{"compound": "MoZn7", "space_group": "Fm-3m", "method": "r2SCAN", "phonon-limited resistivity at 300 K along the best direction in r2SCAN, with any correction for spin-orbit coupling [μΩ cm]": 17.24}
{"compound": "Al3Ge", "space_group": "Pm-3m", "method": "r2SCAN", "phonon-limited resistivity at 300 K along the best direction in r2SCAN, with any correction for spin-orbit coupling [μΩ cm]": 6.30}